{"compound": "Ta2YLaO8", "space_group": "P2", "system": "neutral O_{i}, 24-atom cell, from the pure elements", "method": "DFT (PBEsol)", "E_form [eV]": 0.81}
{"compound": "ordered InP0.8Sb0.2", "space_group": "Cm", "system": "neutral Sb_{In} (site 5 of 5), 30-atom cell, from the pure elements", "method": "PBE+D3(BJ)", "remark": "doubtful: it includes the strain energy of another functional's geometry", "E_form [eV]": 1.92}
{"compound": "B3 BeSe", "system": "neutral Li_{i}, 32-atom cell, Be-rich", "method": "r2SCAN meta-GGA", "remark": "doubtful", "E_form [eV]": 1.87}
{"compound": "AuRbSe", "space_group": "Cmcm", "system": "neutral V_{Au}, under +1.5% of biaxial strain in the (001) plane, 24-atom cell, from the pure elements", "method": "DFT-LDA", "remark": "doubtful: it includes the strain energy of another functional's geometry", "E_form [eV]": 0.71}
{"compound": "ZrN", "space_group": "P63/mmc", "system": "neutral V_{N}, under +1.5% of biaxial strain in the (0001) plane, 36-atom cell, Zr-rich", "method": "DFT (PBEsol)", "E_form [eV]": -0.35}
{"compound": "GaInO3", "space_group": "R32", "system": "neutral H_{i}, 40-atom cell, from the pure elements", "method": "PW91", "remark": "doubtful: it includes the strain energy of another functional's geometry", "E_form [eV]": 1.25}
{"compound": "GaAlAsSb", "space_group": "R3m", "system": "neutral As vacancy, 28-atom cell, from the pure elements", "method": "DFT (PBEsol)", "E_form [eV]": 2.98}
{"compound": "ordered Al0.75Ga0.25N", "space_group": "Pm-3m", "system": "neutral H_{i}, 32-atom cell, from the pure elements", "method": "revPBE", "remark": "doubtful: it includes the strain energy of another functional's geometry", "E_form [eV]": 4.54}
{"compound": "Ni3Co2Si10", "space_group": "C2/m", "system": "neutral Si_{i}, 45-atom cell, from the pure elements", "method": "r2SCAN meta-GGA", "remark": "doubtful: it includes the strain energy of another functional's geometry", "E_form [eV]": 3.93}
{"compound": "FeBi2ScO6", "space_group": "R3", "system": "neutral Fe_{Bi} (site 2 of 2), 30-atom cell, from the pure elements", "method": "DFT (PBEsol)", "remark": "not the ground state", "E_form [eV]": 1.67}
{"compound": "Ti4NbN5", "space_group": "R-3m", "system": "neutral N vacancy (site 1 of 3), 40-atom cell, from the pure elements", "method": "PET-OMat-S (machine-learned potential)", "E_form [eV]": 1.87}
{"compound": "ordered Mg0.5Zn0.5O", "space_group": "Pmc21", "system": "neutral V_{O} (site 2 of 2), 32-atom cell, from the pure elements", "method": "vdW-DF-C09", "remark": "doubtful: it includes the strain energy of another functional's geometry", "E_form [eV]": 5.09}
{"compound": "Li2AgIn", "space_group": "F-43m", "system": "neutral Li vacancy (next to 4 In and 4 Li), 32-atom cell, from the pure elements", "method": "r2SCAN meta-GGA", "E_form [eV]": 0.99}
{"compound": "CuBe3", "space_group": "C2/m", "system": "neutral V_{Be} (site 1 of 3), 24-atom cell, Cu-rich", "method": "PET-OMat-S (machine-learned potential)", "E_form [eV]": 0.71}
{"compound": "ordered AlP0.75Sb0.25", "space_group": "Cm", "system": "neutral Al_{i}, 32-atom cell, from the pure elements", "method": "PET-OMAD-S+D3(BJ) (machine-learned potential)", "E_form [eV]": 2.04}
{"compound": "InGa5As6", "space_group": "P3m1", "system": "neutral Li_{i}, 36-atom cell, from the pure elements", "method": "DFT (PBEsol)", "remark": "doubtful", "E_form [eV]": -0.03}
{"compound": "calcite-type MgCO3", "system": "neutral V_{Mg}, 40-atom cell, from the pure elements", "method": "MACE-MPA-0 (machine-learned potential)", "E_form [eV]": 7.71}
{"compound": "TiS2", "space_group": "P-3m1", "system": "neutral Ti_{i}, 27-atom cell, Ti-rich", "method": "PET-OMat-S (machine-learned potential)", "remark": "doubtful: it includes the strain energy of another functional's geometry", "E_form [eV]": -2.73}
{"compound": "KO3Cl phase II", "system": "neutral V_{Cl}, 45-atom cell, from the pure elements", "method": "r2SCAN meta-GGA", "E_form [eV]": 1.55}
{"compound": "MoHfC", "space_group": "P3m1", "system": "neutral V_{Hf}, 27-atom cell, from the pure elements", "method": "WC", "remark": "doubtful: it includes the strain energy of another functional's geometry", "E_form [eV]": 5.10}
{"compound": "simple cubic Ge", "space_group": "Pm-3m", "system": "neutral Ge_{i}, 32-atom cell, from the pure elements", "method": "PET-MAD-S 1.6 (machine-learned potential)", "E_form [eV]": 1.07}
{"compound": "CSi2O6", "space_group": "C2", "system": "neutral V_{O} (site 3 of 3), 36-atom cell, from the pure elements", "method": "MACE-MPA-0+D3(BJ) (machine-learned potential)", "E_form [eV]": 5.26}
{"compound": "Al4PSbAs2", "space_group": "I-4", "system": "neutral V_{As} (site 2 of 2), 32-atom cell, from the pure elements", "method": "PBEsol+D3(BJ)", "remark": "doubtful: it includes the strain energy of another functional's geometry", "E_form [eV]": 3.88}
{"compound": "AlTlPAs", "space_group": "P3m1", "system": "neutral V_{Tl}, 36-atom cell, from the pure elements", "method": "PET-OMat-S (machine-learned potential)", "E_form [eV]": 0.84}